{"formula": "monoclinic zirconium dioxide", "sg": "#14", "case": "defect pair of germanium replacing zirconium and yttrium replacing zirconium, charge 0, spin 1/2, about C1 symmetry, nucleus: Zr with 7 O at 2.02 to 2.36 Å, 2.12 Å from the atom with the most spin", "xc": "r2SCAN on HSE06 geometries", "remark": "a lower, rearranged state exists", "⁹¹Zr quadrupole coupling constant CQ [MHz]": -40.1, "atomic spin population (Voronoi partitioning) [electrons]": -0.016}
{"formula": "HfZrO4 (HZO)", "sg": "#7", "case": "manganese replacing hafnium, polar orthorhombic phase, Hf and Zr in alternate (001) planes, charge +1, spin 2, about C1 symmetry, nucleus: Zr with 7 O at 2.02 to 2.33 Å, 3.28 Å from the atom with the most spin", "xc": "PBEsol on HSE06 geometries", "remark": "not checked against measurements; a state with opposed spins is lower; the ground state is unsure; the sign means little, as η is near 1", "⁹¹Zr quadrupole coupling constant CQ [MHz]": 25.8}